DFT results

r2SCAN+rVV10 predicts that Cr1 Cs1 P2 S3 Se4 (space group C2) has a nearest neighbours (P–S) of 2.02 Å, a nearest neighbours (P–Se) of 2.18 Å, a nearest neighbours (Cr–S) of 2.43 Å and a nearest neighbours (Cs–S) of 3.55 Å.
r2SCAN predicts that Ti3Cu2O (titanium copper oxide) (space group P4132) has an elastic constant (C11) of 260 GPa, an elastic constant (C12) of 116 GPa and an elastic constant (C44) of 105 GPa.
r2SCAN shifted to the HSE06 gap predicts that Na2LiNpS4 (space group P2/m) has a refractive index at 589 nm (at 46° from c) of 2.42, a refractive index at 589 nm (at 28° from a) of 3.17 and a refractive index at 589 nm (along b) of 4.93.
r2SCAN+rVV10 gives C12H32Br2CoO10 (space group P-1) a mean field temperature of 5.5 K, a Curie Weiss temperature of -5.5 K, a magnon bandwidth of 0.95 meV and a fastest magnon speed of 0.92 km/s.
r2SCAN gives As1 Ni8 Si2 (space group Immm) a colour CIELAB (L*) of 80, a colour CIELAB (a*) of 1, a colour CIELAB (b*) of 10 and a colour CIELAB (C*) of 10.
r2SCAN gives Ca3ScHf2P6 (calcium scandium hafnium phosphide) (space group C2/m) a formation energy of -1.4 eV/atom.
r2SCAN gives intermetallic Ta3Mo13 (space group Amm2) a reflectance (450 nm) of 59 %, a reflectance (550 nm) of 59 %, a reflectance (633 nm) of 60 % and a reflectance (650 nm) of 61 %.
r2SCAN+rVV10 predicts that IrBi4 (space group R-3m) has an elastic constant (C11) of 59.7 GPa, an elastic constant (C12) of 35.2 GPa, an elastic constant (C13) of 19.6 GPa, an elastic constant (C33) of 29.6 GPa, an elastic constant (C44) of 5.5 GPa and an elastic constant (C14) of 0.2 GPa.
r2SCAN predicts that Sc2Mn4Cu3C3 (space group C2/c) has a plasma frequency of 1.59 eV, a rms Fermi velocity of 1.52 ×10⁵ m/s, a resistivity times mean free path of 31.2 ×10⁻¹⁶ Ω m², a lowest plasma frequency of 1.06 eV, a highest plasma frequency of 1.82 eV and a resistivity times mean free path along best axis of 23.2 ×10⁻¹⁶ Ω m².
r2SCAN gives intermetallic TiW5 (space group Cmmm) a states at the Fermi level per eV per atom of its element (Ti 3d) of 0.55 and a states at the Fermi level per eV per atom of its element (W 5d) of 0.30.
r2SCAN+rVV10 gives intermetallic SrSnBi (space group Cm) a mean Bader charge (Sr) of 1.36 e, a mean Bader charge (Sn) of -0.63 e and a mean Bader charge (Bi) of -0.73 e.
r2SCAN gives Y3PdGa3Si2 (yttrium palladium gallium silicide) (space group P-62m) a wavelength (dip in reflectance) of 540 nm and a reflectance (dip in reflectance) of 49 %.